Simulation summary

3C-CSi (F-43m), Sn_C, net charge: +2, number of unpaired electrons: 2 by DFT (PBEsol) (remark: rough, as its electronic state depends on the k-points) => on-site spring constant k_min of tin in the most compliant direction 15.9 eV/Å², on-site IFC of Sn (intermediate axis) 15.9 eV/Å², on-site force constant of Sn along the stiffest direction 23.3 eV/Å²